We ran r²SCAN+D3(BJ) on Si substituting for As in AsP3 in R3m (1 in 16) (remark: doubtful: it includes the strain energy of another functional's geometry) and found that its substitution energy is 0.06 eV.